Task: estimate the HSE06 result for NaH (Fm-3m).
Answer: theoretical band gap 4.85 eV

Q: What does r²SCAN give for a (10-17)-oriented Be3Mo surface (No. 166)?
A: The surface energy is 3.14 J/m².

Task: estimate the r²SCAN result for a (111)-oriented BaLu2Te4 surface (No. 62).
Answer: surface energy 0.58 J/m²

Task: estimate the HSE06 result for chalcopyrite cadmium tin phosphide (No. 122).
Answer: theoretical band gap 1.14 eV
In the lab, CdSnP2 (I-42d) shows a band gap of 1.2 eV.

Q: What does HSE06 give for H26Mg7Sr6 (No. 12)?
A: The theoretical band gap is 3.94 eV.

Task: estimate the r²SCAN result for Fe6Ga6Hf (No. 71).
Answer: formation energy -0.25 eV per atom

Q: What does r²SCAN give for H3NiSc (No. 63)?
A: The density is 4.53 g/cm³, the energy above competing phases is -31 meV/atom, the cohesive energy is 3.66 eV/atom and the states at Fermi level is 0.32 per eV per atom.

Q: What does r²SCAN+U give for ScCrO3 (Pnma)?
A: The shear modulus is 107 GPa and the Young's modulus is 275 GPa.